Q: What does HSEsol give for cesium rubidium potassium hydride (CsRb2KH4) (Cmmm)?
A: The volume is 26.1 Å³ per atom.

Task: estimate the DFT (PBEsol) result for intermetallic CaZn2Al (R-3m).
Answer: volume 20.3 Å³ per atom

Q: What does HSE06 hybrid DFT give for ZrVC (I-42d)?
A: The volume is 13.7 Å³ per atom.

Q: What does HSE12+SOC give for intermetallic Ta5Nb (P4/mmm)?
A: The volume is 18.1 Å³ per atom.

Task: estimate the DFT (PBEsol) result for intermetallic Pt3RhCu2Al6 (I4mm).
Answer: volume 13.7 Å³ per atom

Task: estimate the DFT (PBEsol) result for dysprosium zirconium nitride (DyZr2N3) (P-3m1).
Answer: volume 12.4 Å³ per atom

Q: What does optB86b-vdW give for molybdenum tungsten nitride (MoWN4) (Pmm2)?
A: The volume is 9.5 Å³ per atom.

Task: estimate the DFT (PBEsol) result for Zn3Hg3Se4Te2 (Cm) (at a pressure of 1 GPa).
Answer: volume 26.8 Å³ per atom

Q: What does PET-OMAD-S (machine-learned potential) give for intermetallic Mo2PdIr5 (Amm2)?
A: The volume is 14.2 Å³ per atom.

Q: What does r2SCAN+SOC give for CuCdOS (P4/nmm)?
A: The volume is 16.2 Å³ per atom.

Task: estimate the DFT (PBEsol) result for K3InI4 (I4/mmm) (+1% uniaxial strain along [100]).
Answer: volume 42.4 Å³ per atom

Task: estimate the PET-MAD-S 1.6 (machine-learned potential) result for Nb2W5 (R-3m).
Answer: volume 16.5 Å³ per atom